Simulation summary

formula; system; theory; distance from the Si centre to the nearest ligand O atom [Å]; longest center-to-ligand Si–O distance [Å]; smallest oxygen–silicon–oxygen angle [deg]; largest angle subtended at Si by two O atoms [deg]
gaseous Si(OMe)3(acac)⁺; doublet, cation of: (acetylacetonato)trimethoxysilane; ωB97X-D3(BJ); 1.617; 1.950; 83; 177